The (11-1) face of Zr8O3N [No. 12] was studied in r²SCAN, where its specific surface energy equals 1.6 J m-2.

The (10-11) face of Mg4Nb2O9 [No. 165] was studied in r²SCAN, where its specific surface energy equals 1.3 J m-2.

Within r²SCAN, the (211) face of ZnIn5O8 [No. 216] is found to have a specific surface energy of 0.9 J m-2.

The (01-11) face of lanthanum oxytelluride (La2O2Te) [No. 164] was studied in r²SCAN+rVV10, where its specific surface energy equals 0.6 J m-2.

Within r²SCAN, the (10-1) surface of Mo6Fe11C5 [C2/m] is found to have a specific surface energy of 2.5 J m-2.

Within r²SCAN, the (101) surface of IrO2 [P42/mnm] is found to have a specific surface energy of 2.0 J m-2.

The (101) surface of Ga4SnSb2S [I-42m] was studied in r²SCAN+rVV10, where its specific surface energy equals 0.7 J m-2.

Within GGA-PBEsol, the (001) face of YMoC2 [No. 62] is found to have a specific surface energy of 2.0 J m-2.

The (100) face of YWN2 [No. 2] was studied in r²SCAN+rVV10, where its specific surface energy equals 2.0 J m-2.

Within r²SCAN, the (11-20) surface of 4H-ZnS [P63mc] is found to have a specific surface energy of 0.5 J m-2.

The (001) face of MgIn2Ge2 [No. 127] was studied in r²SCAN+rVV10, where its specific surface energy equals 0.6 J m-2.

The (201) face of BaPdGa [No. 198] was studied in r²SCAN, where its specific surface energy equals 0.7 J m-2.

The (100) face of Ti6AuIn [No. 200] was studied in GGA-PBEsol, where its specific surface energy equals 2.0 J m-2.

Within r²SCAN, the (100) face of Ni2Zn3Si [No. 227] (spin-unpolarized) is found to have a specific surface energy of 1.5 J m-2.

The (001) surface of Sr2CuMnO3S [P4/nmm] was studied in r²SCAN, where its specific surface energy equals 0.8 J m-2.

The (22-1) face of Mg3TeSe2 [No. 9] was studied in r²SCAN, where its specific surface energy equals 0.6 J m-2.

The (10-11) face of FeCo5 [No. 164] was studied in r²SCAN, where its specific surface energy equals 2.7 J m-2.

Within r²SCAN, the (107) surface of ZrAgZn [I4mm] is found to have a specific surface energy of 1.4 J m-2.

The (10-10) face of PrPd2Ga3 [No. 191] was studied in r²SCAN, where its specific surface energy equals 1.2 J m-2.

The (10-11) face of BiRu2O6 [No. 162] was studied in r²SCAN, where its specific surface energy equals 0.8 J m-2.

The (201) surface of Pd8Ge2Si [C2/m] was studied in r²SCAN, where its specific surface energy equals 1.4 J m-2.

Within r²SCAN, the (010) surface of GdSn [Cmcm] is found to have a specific surface energy of 0.8 J m-2.

The (112) face of SrMg2Au4 [No. 139] was studied in r²SCAN, where its specific surface energy equals 0.9 J m-2.

The (10-1) surface of Sc8RuAg2 [C2/m] was studied in r²SCAN, where its specific surface energy equals 1.2 J m-2.

Within r²SCAN, the (130) face of CaSi6N8 [No. 44] (remark: perhaps lowered by a distortion) is found to have a specific surface energy of 2.1 J m-2.

The (20-21) face of beta-magnesium arsenide [No. 164] was studied in r²SCAN, where its specific surface energy equals 0.7 J m-2.

Within r²SCAN+rVV10, the (210) face of Zn4SeS3 [No. 215] is found to have a specific surface energy of 1.0 J m-2.

The (10-10) face of scandium oxysulfide (Sc2O2S) [No. 194] was studied in r²SCAN+rVV10, where its specific surface energy equals 1.1 J m-2.

Within GGA-PBEsol, the (130) face of Hg5Pb [No. 59] is found to have a specific surface energy of 0.3 J m-2.

Within r²SCAN, the (021) face of Mn2GaGe [No. 4] is found to have a specific surface energy of 1.1 J m-2.

Within r²SCAN, the (10-13) face of YAu2Zn3 [No. 191] (remark: perhaps lowered by a distortion) is found to have a specific surface energy of 1.3 J m-2.

Within r²SCAN, the (110) face of CrRh3 [No. 221] is found to have a specific surface energy of 2.5 J m-2.